Relaxed structures from a DFT study of these cases:
- an O vacancy with added H near the interface of amorphous Al2O3 on amorphous SiO2
- an O vacancy near the interface of amorphous Al2O3 on amorphous SiO2

They can include metastable forms and reference structures, such as a clean host or a free molecule. Learned potentials proposed many of the starting structures, and made any amorphous part.

A periodic cell (Al52HO147Si35, charge +2, net moment 1 μB), relaxed in HSE06:
235
Lattice="11 0 0 0 11 0 0 0 24.3453" pbc="T T T"
Al 2.483 7.875 0.056
O 3.032 6.196 0.219
Si 7.062 7.096 0.215
Al 2.692 2.95 0.262
O 4.014 8.843 0.298
Si 8.868 4.967 0.442
O 1.178 2.095 0.56
O 2.362 10.751 0.638
Al 6.496 0.278 0.685
Al 5.96 4.512 0.668
Al 0.579 0.433 0.913
Al 10.693 2.886 0.977
O 8.028 8.094 1.118
O 7.657 4.154 1.229
O 6.074 6.265 1.239
Al 9.814 7.625 1.155
O 9.882 1.376 1.331
Al 3.795 10.193 1.536
O 9.518 5.915 1.639
O 1.889 7.729 1.718
O 5.109 0.36 1.825
O 2.716 4.066 1.752
Al 2.38 5.923 1.979
O 7.631 10.679 2.034
O 5.451 3.895 2.223
Al 8.605 1.139 2.499
O 10.929 3.644 2.531
O 10.482 8.42 2.519
Al 7.406 8.989 2.643
O 0.636 10.714 2.575
O 5.808 8.362 2.83
Al 1.248 8.998 2.821
Al 5.453 6.669 2.905
Al 3.907 3.752 3.018
O 7.153 2.085 3.112
Al 7.142 4.005 3.058
Al 10.221 5.182 3.085
O 3.075 9.8 3.087
O 3.755 6.104 3.164
Al 5.629 1.164 3.36
O 1.227 5.537 3.402
O 8.745 4.247 3.798
O 4.326 2.214 3.854
Al 1.099 3.628 3.871
Al 0.308 0.668 4.005
O 9.608 1.277 3.965
O 6.368 5.53 3.95
O 8.332 8.552 4.037
O 1.542 1.909 4.128
O 9.919 6.347 4.303
Al 10.115 8.063 4.324
O 2.775 3.981 4.476
O 0.931 8.474 4.49
Al 3.827 10.164 4.647
O 5.49 10.868 4.58
Al 2.795 5.786 4.823
Al 3.096 2.179 5.176
Al 9.381 2.471 5.298
O 10.895 3.519 5.289
Al 8.996 5.292 5.42
O 0.233 10.764 5.523
O 2.972 0.397 5.635
O 3.456 8.742 5.623
O 4.285 5.664 5.744
Al 6.099 5.984 5.749
Al 7.807 8.284 5.775
O 7.856 6.468 5.998
Al 1.75 8.3 6.023
O 5.974 7.788 6.09
O 9.748 8.427 6.149
O 7.896 10.111 6.086
Al 6.422 0.072 6.188
O 8.439 3.702 6.157
O 1.879 6.576 6.223
O 6.552 1.737 6.429
Al 9.622 10.463 6.446
O 9.575 1.329 6.622
Al 1.563 0.064 6.672
O 3.51 2.904 6.748
O 10.22 5.584 6.72
O 6.039 4.6 6.943
Al 4.631 8.544 6.935
Al 10.915 4.038 7.016
Al 7.074 3.198 7.125
O 5.504 10.048 7.225
Al 4.288 4.574 7.253
O 1.607 9.445 7.432
O 1.535 4.242 7.582
O 1.242 1.464 7.663
Al 9.799 6.94 7.764
Al 1.827 5.933 8.037
Al 2.462 2.816 8.245
O 10.002 10.588 8.181
Al 10.48 1.381 8.301
O 3.605 5.966 8.265
O 10.106 3.184 8.351
O 8.711 8.183 8.535
O 0.397 6.918 8.606
O 3.935 8.822 8.56
O 8.631 5.75 8.747
O 7.312 3.322 8.914
O 4.231 3.703 8.973
Al 5.633 9.698 9.004
Al 2.35 9.345 9.123
Al 8.919 4.096 9.328
Al 8.865 9.778 9.26
O 7.252 10.464 9.313
Al 7.664 7.065 9.415
O 6.155 7.999 9.616
O 5.008 0.257 9.671
Al 5.814 3.709 9.832
O 1.911 2.738 9.912
O 1.848 5.41 9.915
O 2.339 10.884 9.965
O 10.796 1.136 10.148
Al 3.776 5.388 10.061
O 5.641 5.367 10.343
O 1.862 8.143 10.417
Al 6.624 0.74 10.504
Al 0.662 6.745 10.465
Al 1.52 1.286 10.826
O 9.463 9.998 10.85
O 8.248 1.347 10.874
O 9.694 4.243 10.875
O 5.876 2.503 11.12
O 7.715 6.831 11.142
O 10.223 7.401 11.127
Al 3.985 10.935 11.06
Si 9.604 0.547 11.181
Al 1.559 4.034 11.177
O 3.979 6.848 11.172
Al 5.83 7.047 11.249
O 3.298 4.184 11.656
Si 2.983 8.035 11.664
O 3.807 9.354 11.677
O 5.764 0.026 11.916
O 2.975 0.988 12.063
O 0.964 5.521 12.133
Si 9.002 7.19 12.128
O 0.92 2.58 12.179
O 7.538 4.056 12.287
Si 9.105 4.394 12.382
Si 6.371 3.043 12.629
O 10.182 0.795 12.666
O 5.973 7.82 12.819
O 9.236 5.859 13.007
O 2.18 7.638 12.993
O 8.534 8.352 13.131
Si 10.778 2.157 13.312
Si 3.638 4.047 13.26
O 5.243 3.959 13.34
O 9.766 3.377 13.416
Si 6.039 0.308 13.489
O 6.778 1.766 13.529
Si 1.618 6.189 13.489
Si 3.177 1.115 13.7
Si 7.05 8.487 13.81
O 3.083 2.702 13.979
O 2.878 5.278 13.98
O 6.848 10.09 14.104
O 4.587 0.505 14.158
O 2.061 0.233 14.433
O 0.546 6.412 14.642
O 0.152 1.834 14.835
O 7.054 7.806 15.27
Si 1.022 0.698 15.589
Si 10.981 6.558 16.146
O 0.195 10.46 16.157
O 9.81 5.478 16.442
O 10.391 8.042 16.418
O 1.84 1.364 16.783
Si 6.895 7.902 16.865
O 1.214 6.299 17.145
O 5.431 7.349 17.255
Si 10.703 9.385 17.26
O 7.105 9.471 17.335
O 8.143 1.224 17.63
O 1.799 3.795 17.628
O 7.829 6.783 17.565
Si 8.846 5.553 17.751
O 8.182 4.055 17.948
O 3.237 8.37 17.956
Si 1.939 2.273 18.089
O 9.462 10.002 18.069
Si 7.986 10.626 18.105
Si 1.924 5.299 18.175
O 3.474 5.749 18.259
Si 4.261 7.168 18.306
O 0.752 9.027 18.426
Si 8.032 2.565 18.602
O 3.374 2.025 18.799
O 9.755 6.062 19.001
Si 2.231 9.044 19.01
O 0.82 1.814 19.19
O 2.656 10.558 19.258
O 6.598 2.332 19.352
O 1.179 5.329 19.624
O 7.342 10.8 19.598
O 9.143 2.491 19.805
Si 3.391 0.832 19.89
O 4.768 7.321 19.865
O 4.879 0.436 20.238
Si 6.387 0.966 20.214
Si 10.743 5.77 20.24
O 2.386 8.181 20.39
Si 0.874 1.401 20.765
O 9.912 4.703 21.109
Si 3.739 7.619 21.073
O 0.13 0.021 21.153
O 2.457 1.284 21.161
Si 9.645 3.148 21.199
O 0.061 6.891 21.335
O 0.064 2.494 21.632
O 6.637 1.248 21.773
O 3.551 6.306 22.024
O 4.327 8.823 22.027
O 10.001 8.993 22.218
O 8.533 2.916 22.359
Si 10.282 10.552 22.455
O 8.881 0.32 22.632
Si 0.054 7.835 22.619
Si 7.836 1.527 22.784
O 1.559 8.292 23.047
O 2.57 4.02 23.242
Si 3.57 5.257 23.253
O 6.196 7.788 23.447
Si 5.128 8.992 23.384
O 5.056 4.714 23.606
O 5.875 10.319 23.775
O 0.068 10.652 23.845
O 7.989 5.967 23.861
O 10.494 7.218 24.012
H 2.406 10.692 24.02
O 7.263 1.626 24.309
O 10.009 4.037 24.266

A periodic cell (Al52HO147Si35, charge +1), relaxed in HSE06:
235
Lattice="11 0 0 0 11 0 0 0 24.3453" pbc="T T T"
Al 5.391 1.098 0.002
Al 2.514 2.777 0.042
O 0.926 2.051 0.228
Si 7.041 7.482 0.274
O 3.846 9.025 0.261
Si 8.831 5.253 0.383
O 3.101 6.083 0.395
Al 5.955 4.857 0.605
O 2.238 10.812 0.725
Al 10.489 2.918 0.777
Al 0.509 0.483 1.011
O 7.62 4.431 1.151
O 6.011 6.576 1.202
Al 9.852 7.822 1.174
O 8.078 8.358 1.218
O 9.746 1.419 1.325
O 1.745 8.232 1.534
O 9.543 6.095 1.609
Al 3.707 10.306 1.567
O 5.011 0.525 1.666
O 2.772 3.257 1.73
Al 2.387 6.595 1.857
O 5.444 4.104 2.092
O 10.924 3.603 2.341
Al 8.561 1.27 2.611
O 10.483 8.582 2.584
O 7.464 10.896 2.689
O 0.56 10.967 2.72
O 1.272 5.551 2.789
Al 7.428 9.149 2.808
Al 4.098 3.432 2.852
Al 10.346 5.218 2.936
Al 5.42 6.88 2.919
O 5.821 8.546 2.916
Al 1.212 9.295 2.901
O 7.153 2.328 3.044
Al 1.559 3.697 3.02
Al 7.173 4.173 2.977
Al 5.918 0.976 3.23
O 3.652 6.645 3.187
O 3.063 9.948 3.157
O 8.789 4.466 3.651
O 4.516 2.077 3.852
O 6.325 5.651 3.901
O 1.658 2.137 4.004
Al 0.298 1.014 4.119
O 9.546 1.373 4.062
O 3.017 4.156 4.12
O 8.381 8.418 4.067
O 10.245 6.289 4.303
Al 10.184 8.025 4.318
O 0.974 8.581 4.504
O 5.558 10.852 4.619
Al 3.054 5.861 4.726
Al 3.884 10.269 4.671
Al 3.158 2.252 5.074
Al 9.142 5.213 5.311
Al 9.326 2.34 5.528
O 10.842 3.188 5.497
O 2.977 0.493 5.621
O 3.561 8.789 5.597
O 0.231 10.932 5.553
Al 6.215 5.96 5.743
O 4.392 5.731 5.794
Al 7.885 8.23 5.783
O 8.337 3.688 6.036
O 8.001 6.404 5.953
Al 1.866 8.332 5.963
O 1.978 6.579 6.074
O 6.103 7.743 6.148
O 7.965 10.045 6.094
Al 6.502 0.048 6.188
O 9.828 8.354 6.164
O 6.571 1.699 6.523
Al 9.676 10.412 6.493
O 3.447 3.036 6.64
Al 1.593 0.128 6.661
O 10.296 5.468 6.692
O 9.414 1.203 6.838
Al 4.73 8.538 6.887
O 6.071 4.617 6.992
Al 7.079 3.195 7.141
Al 10.943 3.907 7.058
O 5.583 10.027 7.228
Al 4.315 4.579 7.255
O 1.701 9.483 7.362
Al 9.807 6.893 7.608
O 1.269 1.46 7.735
O 1.51 4.238 7.692
Al 1.816 5.943 7.824
O 10.147 10.45 8.217
Al 2.494 2.833 8.274
O 3.516 5.874 8.312
Al 10.497 1.3 8.378
O 10.095 3.099 8.396
O 0.451 6.957 8.437
O 8.765 8.115 8.502
O 4.005 8.76 8.511
O 8.705 5.688 8.716
O 7.321 3.31 8.936
O 4.229 3.588 8.921
Al 2.442 9.384 9.031
Al 5.713 9.618 8.98
Al 8.937 9.696 9.25
O 7.323 10.382 9.313
Al 8.945 4.045 9.353
Al 7.742 6.995 9.385
O 6.218 7.909 9.57
O 5.058 0.12 9.702
Al 5.789 3.638 9.824
O 1.911 2.734 9.954
O 2.429 10.874 9.952
Al 3.679 5.351 10.127
O 10.83 1.024 10.197
O 1.742 5.455 10.158
Al 0.666 6.878 10.227
O 1.879 8.21 10.289
O 5.572 5.284 10.352
Al 6.665 0.64 10.51
Al 1.577 1.24 10.831
O 8.288 1.227 10.899
O 9.76 4.16 10.885
O 9.505 9.871 10.859
O 5.903 2.404 11.095
O 7.757 6.718 11.108
O 3.985 6.881 11.083
O 10.285 7.247 11.139
Al 4.026 10.842 11.101
Si 9.638 0.417 11.22
Al 5.838 6.966 11.168
Al 1.505 3.96 11.284
Si 2.921 7.988 11.603
O 3.315 4.162 11.668
O 3.673 9.33 11.84
O 5.794 10.924 11.93
O 3.069 0.975 12.067
Si 9.03 7.065 12.118
O 0.93 2.369 12.202
O 7.584 3.97 12.221
Si 9.161 4.288 12.385
Si 6.428 2.955 12.592
O 0.901 4.967 12.596
O 10.162 0.636 12.729
O 1.991 7.381 12.747
O 5.98 7.789 12.704
O 9.246 5.754 13.028
O 8.545 8.239 13.106
Si 10.775 2.016 13.326
O 5.307 3.869 13.313
Si 3.705 4.036 13.265
O 9.725 3.207 13.409
Si 6.081 0.238 13.493
O 6.849 1.681 13.497
Si 1.648 5.995 13.554
Si 3.234 1.115 13.701
Si 7.041 8.395 13.741
O 3.114 2.701 13.987
O 3.079 5.323 14.021
O 6.869 9.993 14.097
O 4.646 0.505 14.178
O 2.132 0.23 14.46
O 0.703 6.441 14.757
O 0.157 1.757 14.863
O 6.939 7.635 15.161
Si 1.055 0.639 15.598
O 0.233 10.369 16.105
Si 0.027 6.5 16.201
O 9.844 5.405 16.385
O 10.419 7.97 16.498
O 1.808 1.289 16.847
Si 6.86 7.782 16.758
O 7.165 9.364 17.1
O 1.189 6.21 17.265
O 5.419 7.28 17.284
Si 10.735 9.354 17.258
O 7.81 6.67 17.441
O 8.147 1.153 17.541
Si 8.843 5.466 17.663
O 1.735 3.688 17.812
O 8.174 3.969 17.857
Si 7.962 10.529 17.932
O 3.245 8.322 17.971
O 9.46 9.964 18.02
Si 1.915 2.145 18.185
Si 1.899 5.216 18.291
O 3.451 5.667 18.298
Si 4.244 7.093 18.338
O 0.798 9.127 18.442
Si 8.075 2.484 18.53
O 3.373 1.909 18.849
O 9.728 5.999 18.92
Si 2.261 8.99 19.054
O 0.847 1.575 19.294
O 7.155 10.606 19.334
O 6.694 2.224 19.367
O 2.794 10.433 19.488
O 9.235 2.468 19.687
O 1.131 5.309 19.726
O 4.722 7.215 19.9
Si 3.429 0.799 20.024
Si 6.469 0.815 20.152
Si 10.657 5.778 20.218
O 2.312 8.007 20.345
O 4.927 0.559 20.45
Si 0.907 1.387 20.913
Si 9.627 3.15 21.109
O 9.798 4.721 21.067
Si 3.655 7.493 21.099
O 2.498 1.326 21.272
O 10.844 6.973 21.262
O 0.24 0.071 21.575
O 7.111 0.778 21.609
O 0.07 2.583 21.582
O 4.246 8.709 21.988
O 3.411 6.225 22.052
O 8.485 2.876 22.218
O 9.831 9.072 22.252
Si 10.928 7.889 22.56
Si 7.877 1.504 22.79
Si 10.281 10.519 22.751
O 1.429 8.428 22.863
O 9.101 0.517 23.158
O 2.523 4.025 23.247
Si 4.883 9.238 23.333
O 5.136 10.793 23.314
Si 3.494 5.298 23.373
O 5.029 4.76 23.555
O 6.257 8.419 23.63
O 7.911 6.313 23.875
O 10.438 7.307 23.992
O 6.921 1.813 24.061
H 4.012 2.034 24.101
O 9.848 4.191 24.163
O 0.033 10.233 24.207
Al 1.916 9.173 24.322

A periodic cell (Al52HO147Si35, net moment 1 μB), relaxed in HSE06:
235
Lattice="11 0 0 0 11 0 0 0 24.3453" pbc="T T T"
Al 2.501 2.717 -0.001
Al 2.167 8.887 0.042
Al 5.449 1.325 0.052
O 0.889 2.021 0.206
Si 7.008 7.432 0.29
O 3.97 9.078 0.306
Si 8.788 5.229 0.432
O 3.03 6.126 0.385
Al 5.871 4.669 0.616
Al 10.454 2.894 0.736
O 2.063 10.575 0.672
Al 0.39 0.398 0.84
O 9.672 1.408 1.247
O 7.58 4.391 1.184
O 6.003 6.51 1.203
Al 9.79 7.801 1.2
O 8.031 8.324 1.255
Al 3.633 10.434 1.515
O 1.814 8.126 1.619
O 4.961 0.575 1.685
O 2.74 3.238 1.716
O 9.507 6.075 1.653
Al 2.393 6.494 1.925
O 10.893 3.575 2.316
O 5.392 4.264 2.263
Al 8.499 1.273 2.537
O 10.488 8.565 2.566
O 0.483 10.945 2.61
O 7.42 10.885 2.701
Al 4.078 3.365 2.822
Al 7.385 9.131 2.821
Al 1.208 9.301 2.842
O 1.264 5.486 2.863
Al 5.439 6.791 2.921
Al 1.522 3.629 3.016
Al 7.154 4.187 3.028
Al 10.336 5.183 2.961
O 5.815 8.464 2.998
O 7.111 2.335 3.058
O 3.025 10.03 3.122
Al 5.891 0.966 3.223
O 3.667 6.555 3.217
O 8.789 4.432 3.69
O 4.485 2.045 3.869
Al 0.252 0.953 4.018
O 9.521 1.396 3.998
O 1.604 2.083 4.008
O 6.401 5.676 3.988
O 2.99 4.073 4.147
O 8.389 8.448 4.081
O 10.22 6.3 4.306
Al 10.184 8.038 4.304
O 0.971 8.603 4.474
Al 3.861 10.297 4.638
O 5.544 10.851 4.631
Al 3.047 5.788 4.733
Al 3.124 2.268 5.072
Al 9.144 5.228 5.331
Al 9.325 2.395 5.447
O 10.806 3.31 5.45
O 0.207 10.929 5.503
O 2.967 0.503 5.629
O 3.552 8.812 5.57
O 4.386 5.699 5.811
Al 6.223 5.971 5.79
Al 7.88 8.25 5.787
Al 1.864 8.338 5.923
O 8.025 6.434 6.025
O 8.322 3.705 6.059
O 1.976 6.583 6.064
O 7.943 10.065 6.108
Al 6.474 0.066 6.192
O 6.099 7.747 6.191
O 9.827 8.383 6.171
Al 9.658 10.443 6.455
Al 1.562 0.135 6.624
O 6.537 1.708 6.577
O 3.43 3.035 6.663
O 10.293 5.501 6.72
O 9.434 1.25 6.768
Al 4.713 8.567 6.864
Al 10.918 3.93 7.051
O 6.071 4.636 7.052
Al 7.075 3.202 7.164
O 5.566 10.042 7.24
Al 4.308 4.58 7.279
O 1.681 9.486 7.338
Al 9.773 6.924 7.601
O 1.242 1.465 7.712
O 1.484 4.25 7.698
Al 1.789 5.96 7.799
O 10.103 10.49 8.189
Al 10.473 1.321 8.344
Al 2.466 2.84 8.264
O 3.481 5.877 8.329
O 10.079 3.115 8.395
O 0.434 6.971 8.451
O 8.741 8.13 8.518
O 3.988 8.752 8.499
O 8.691 5.707 8.756
O 4.221 3.61 8.949
O 7.321 3.314 8.963
Al 2.418 9.371 9.009
Al 5.695 9.615 8.983
Al 8.915 9.72 9.23
O 7.302 10.397 9.31
Al 8.939 4.061 9.364
Al 7.728 7.014 9.422
O 6.205 7.931 9.636
O 5.037 0.114 9.708
Al 5.786 3.651 9.84
O 1.897 2.736 9.946
O 2.404 10.854 9.947
Al 3.669 5.353 10.135
O 10.81 1.032 10.178
O 1.723 5.457 10.202
Al 0.649 6.879 10.236
O 1.872 8.207 10.299
O 5.571 5.293 10.387
Al 6.646 0.639 10.513
Al 1.56 1.237 10.807
O 9.496 9.873 10.839
O 8.271 1.222 10.912
O 9.752 4.161 10.901
O 5.894 2.4 11.102
O 7.754 6.74 11.15
O 3.981 6.88 11.114
Al 4.004 10.823 11.093
Si 9.628 0.418 11.208
Al 5.835 6.968 11.232
O 10.289 7.249 11.188
Al 1.498 3.957 11.297
Si 2.903 7.983 11.619
O 3.31 4.151 11.676
O 3.655 9.326 11.868
O 5.789 10.901 11.932
O 3.072 0.99 12.031
O 0.921 2.357 12.191
O 7.575 3.961 12.241
Si 9.029 7.066 12.162
Si 9.152 4.279 12.4
Si 6.42 2.939 12.6
O 0.905 4.936 12.643
O 10.159 0.624 12.718
O 1.98 7.366 12.766
O 5.989 7.725 12.818
O 9.24 5.74 13.055
O 8.545 8.222 13.177
Si 10.771 2.003 13.32
O 5.298 3.845 13.329
Si 3.698 4.017 13.271
O 9.716 3.188 13.413
Si 6.063 0.22 13.496
O 6.833 1.662 13.503
Si 1.657 5.977 13.582
Si 3.213 1.098 13.667
Si 7.047 8.38 13.835
O 3.094 2.68 13.98
O 3.096 5.31 14.034
O 6.848 9.989 14.126
O 4.618 0.487 14.164
O 2.084 0.184 14.355
O 0.746 6.414 14.813
O 0.162 1.746 14.856
O 6.994 7.72 15.312
Si 1.079 0.618 15.552
O 0.235 10.398 16.134
Si 0.094 6.495 16.268
O 9.896 5.427 16.482
O 10.493 7.974 16.526
O 1.969 1.27 16.707
Si 6.9 7.797 16.921
O 1.246 6.171 17.334
Si 10.762 9.367 17.287
O 5.483 7.176 17.391
O 7.119 9.373 17.381
O 8.209 1.141 17.579
O 7.907 6.714 17.573
O 1.716 3.62 17.736
Si 8.929 5.492 17.785
O 8.293 3.98 17.932
O 3.192 8.071 17.909
Si 1.951 2.078 18.086
O 9.486 9.935 18.072
Si 8.01 10.561 18.107
Si 1.928 5.109 18.318
O 3.503 5.508 18.372
Si 4.261 6.954 18.392
O 0.843 9.144 18.446
Si 8.1 2.487 18.552
O 3.369 1.924 18.849
Si 2.335 8.938 18.95
O 0.845 1.381 19.075
O 9.805 5.988 19.063
O 3.051 10.36 19.058
O 6.608 2.307 19.183
O 7.362 10.804 19.586
O 1.163 5.128 19.749
O 9.15 2.347 19.805
Si 3.474 0.668 19.868
O 4.694 7.211 19.947
Si 6.451 1.026 20.177
Si 10.725 5.602 20.342
O 4.962 0.493 20.352
O 2.353 8.162 20.371
Si 0.88 1.207 20.705
O 2.426 0.9 21.097
O 9.764 4.553 21.115
Si 9.788 2.967 21.172
Si 3.658 7.584 21.154
O 10.896 0.107 21.333
O 0.361 2.603 21.302
O 0.09 6.644 21.489
O 6.814 1.546 21.641
O 4.296 8.79 22.034
O 9.997 8.833 21.997
O 3.34 6.31 22.072
O 9.066 2.402 22.5
Si 10.047 10.351 22.496
Si 0.052 7.776 22.612
O 8.53 10.872 22.624
Si 7.884 1.334 22.812
O 1.523 8.374 22.919
O 2.575 4.027 23.258
Si 3.48 5.346 23.369
Si 4.996 9.346 23.358
O 5.262 10.895 23.391
O 5.048 4.95 23.513
O 6.298 8.414 23.626
O 7.948 6.317 23.896
H 3.6 1.576 24.017
O 10.688 10.381 23.976
O 10.498 7.361 24.067
O 7.181 1.591 24.229
O 9.84 4.23 24.186

A periodic cell (Al52HO147Si35, net moment 1 μB), relaxed in HSE06:
235
Lattice="11 0 0 0 11 0 0 0 24.3453" pbc="T T T"
Al 2.598 2.504 0.137
Al 2.133 8.73 0.101
O 0.894 1.937 0.255
Si 7.008 7.486 0.315
O 3.87 9.204 0.275
Si 8.829 5.266 0.43
O 3.027 6.021 0.396
Al 5.941 4.854 0.643
Al 10.5 2.913 0.738
O 1.747 10.315 0.83
Al 0.217 0.366 0.896
O 7.612 4.437 1.189
O 5.988 6.58 1.248
Al 9.803 7.836 1.172
O 9.625 1.471 1.255
O 8.04 8.356 1.262
Al 3.45 10.697 1.403
O 5.041 0.549 1.647
O 9.547 6.104 1.654
O 1.83 7.985 1.675
O 2.752 3.235 1.787
Al 2.429 6.394 1.96
O 5.428 4.142 2.148
O 10.923 3.597 2.318
O 10.51 8.611 2.512
Al 8.524 1.298 2.594
O 0.378 0.005 2.682
Al 1.238 9.375 2.727
O 7.458 10.901 2.711
Al 7.421 9.157 2.845
Al 4.099 3.391 2.871
Al 7.175 4.169 3.018
Al 10.356 5.197 2.975
O 1.311 5.453 2.977
Al 5.454 6.831 2.987
O 7.125 2.338 3.071
Al 1.533 3.605 3.075
O 5.87 8.476 3.082
O 3.019 10.148 3.056
Al 5.909 0.957 3.207
O 3.71 6.507 3.229
O 8.803 4.455 3.689
O 4.502 2.031 3.865
O 6.364 5.617 3.973
Al 0.242 0.982 4.093
O 9.511 1.428 4.059
O 1.611 2.09 4.076
O 8.447 8.476 4.077
O 3.035 4.057 4.203
O 10.234 6.333 4.3
Al 10.237 8.077 4.27
O 0.997 8.666 4.416
Al 3.864 10.324 4.582
O 5.56 10.855 4.619
Al 3.036 5.786 4.748
Al 3.158 2.263 5.101
Al 9.159 5.249 5.329
Al 9.316 2.407 5.508
O 10.803 3.316 5.477
O 3.566 8.834 5.52
O 2.993 0.502 5.641
O 0.212 10.946 5.557
O 4.381 5.72 5.83
Al 6.222 5.971 5.792
Al 7.904 8.255 5.772
Al 1.873 8.373 5.873
O 8.016 6.439 5.988
O 8.326 3.734 6.077
O 1.975 6.617 6.054
O 7.961 10.069 6.107
Al 6.49 0.073 6.177
O 6.106 7.757 6.165
O 9.856 8.386 6.179
Al 9.671 10.443 6.484
Al 1.591 0.143 6.643
O 6.564 1.719 6.557
O 3.456 3.032 6.694
O 10.306 5.526 6.717
O 9.429 1.254 6.817
Al 4.721 8.594 6.827
Al 10.928 3.956 7.069
O 6.07 4.645 7.06
Al 7.075 3.213 7.171
O 5.585 10.054 7.232
Al 4.311 4.596 7.296
O 1.704 9.485 7.327
Al 9.812 6.955 7.605
O 1.26 1.474 7.73
O 1.504 4.271 7.696
Al 1.805 5.987 7.786
O 10.125 10.488 8.214
Al 2.472 2.851 8.278
O 3.486 5.892 8.338
Al 10.489 1.328 8.364
O 10.1 3.13 8.41
O 0.454 6.978 8.464
O 8.76 8.136 8.525
O 4.005 8.757 8.474
O 8.705 5.711 8.751
O 7.326 3.318 8.969
O 4.222 3.632 8.976
Al 2.436 9.366 8.999
Al 5.706 9.612 8.971
Al 8.926 9.723 9.244
O 7.312 10.394 9.314
Al 8.946 4.069 9.37
Al 7.745 7.016 9.42
O 6.218 7.928 9.629
O 5.047 0.108 9.709
Al 5.797 3.654 9.856
O 2.414 10.85 9.946
O 1.902 2.735 9.959
Al 3.677 5.347 10.14
O 10.818 1.033 10.195
O 1.735 5.451 10.222
Al 0.667 6.876 10.249
O 1.891 8.206 10.295
O 5.586 5.294 10.4
Al 6.654 0.633 10.517
Al 1.57 1.231 10.816
O 8.276 1.222 10.917
O 9.748 4.157 10.912
O 9.499 9.872 10.857
O 5.902 2.4 11.113
O 7.77 6.743 11.149
O 3.994 6.88 11.109
Al 4.013 10.819 11.095
Si 9.632 0.418 11.22
Al 5.847 6.968 11.224
O 10.306 7.249 11.2
Al 1.509 3.951 11.31
Si 2.918 7.98 11.615
O 3.319 4.144 11.692
O 3.665 9.324 11.874
O 5.794 10.9 11.936
O 3.077 0.981 12.038
O 0.929 2.346 12.208
Si 9.04 7.064 12.168
O 7.58 3.958 12.268
Si 9.158 4.276 12.414
Si 6.424 2.935 12.615
O 10.156 0.622 12.731
O 0.908 4.925 12.655
O 1.992 7.355 12.755
O 5.993 7.729 12.806
O 9.248 5.739 13.062
O 8.549 8.214 13.188
Si 10.777 1.995 13.335
O 5.302 3.834 13.349
Si 3.702 4.008 13.287
O 9.73 3.188 13.429
Si 6.066 0.215 13.501
O 6.838 1.655 13.515
Si 1.665 5.973 13.579
Si 3.215 1.088 13.675
Si 7.045 8.376 13.832
O 3.095 2.669 13.993
O 3.097 5.303 14.047
O 6.854 9.984 14.129
O 4.621 0.478 14.17
O 2.089 0.17 14.366
O 0.746 6.435 14.794
O 0.157 1.717 14.871
O 6.956 7.71 15.303
Si 1.074 0.585 15.562
O 0.247 10.353 16.148
Si 0.079 6.474 16.242
O 9.878 5.405 16.424
O 10.472 7.944 16.529
O 1.95 1.228 16.732
Si 6.878 7.78 16.912
O 1.23 6.122 17.301
Si 10.755 9.327 17.299
O 5.467 7.163 17.411
O 7.113 9.352 17.376
O 8.216 1.114 17.546
O 7.886 6.684 17.536
Si 8.912 5.466 17.728
O 1.677 3.571 17.767
O 8.278 3.956 17.874
O 3.185 8.044 17.956
Si 1.922 2.029 18.113
O 9.482 9.912 18.076
Si 8.007 10.542 18.093
Si 1.906 5.074 18.302
O 3.484 5.459 18.332
Si 4.245 6.903 18.402
Si 8.081 2.467 18.503
O 0.815 9.066 18.473
O 3.345 1.864 18.861
O 9.797 5.967 18.997
Si 2.297 8.862 19.011
O 0.83 1.33 19.116
O 6.574 2.283 19.098
O 2.973 10.294 19.187
O 7.353 10.807 19.566
O 1.149 5.14 19.738
O 9.116 2.353 19.773
Si 3.442 0.634 19.911
O 4.662 7.084 19.973
Si 6.42 1.028 20.126
O 4.951 0.449 20.326
Si 10.697 5.615 20.295
O 2.316 8.025 20.399
Si 0.867 1.216 20.753
Si 9.756 2.99 21.132
O 9.729 4.575 21.071
O 2.42 0.933 21.152
Si 3.614 7.425 21.178
O 0.328 2.632 21.28
O 10.895 0.136 21.428
O 0.021 6.683 21.427
O 6.764 1.628 21.566
O 9.94 8.864 21.983
O 3.299 6.141 22.096
O 4.248 8.63 22.063
O 9.023 2.452 22.465
Si 9.95 10.374 22.513
O 8.437 10.927 22.538
Si 10.988 7.786 22.578
Si 7.824 1.403 22.741
O 1.462 8.337 22.945
O 5.215 10.857 23.236
Si 4.915 9.313 23.336
O 2.633 3.82 23.355
Si 3.475 5.184 23.407
O 5.067 4.858 23.557
O 6.245 8.444 23.677
O 7.896 6.325 23.926
O 10.402 7.325 24.01
O 10.457 10.375 24.037
O 7.102 1.671 24.151
H 4.477 2.44 24.191
O 9.867 4.248 24.185
Al 5.462 1.158 24.341
